First-principles data

1. IrAl (Pm-3m), interstitial Ir: r2SCAN (remark: a host atom left its site as it relaxed) relaxation volume in a 216-site supercell 32.4 Å³, distance from the point-defect atom to the closest aluminum atom 2.22 Å, Bader charge on the Ir point-defect atom -1.84 e
2. rock-salt TiC (Fm-3m), Fe on Ti's site: RPBE (remark: not checked against measurements) V_rel -3.6 Å³, m_loc (solute) 1.9 μB, change in total magnetic moment due to the defect 2.2 μB, formation energy sensitivity to equibiaxial tensile strain in the (001) plane, ∂E_form/∂ε 80 meV/%, ∂E_form/∂ε for [100] uniaxial loading with free lateral relaxation, tensile strain positive 32 meV/%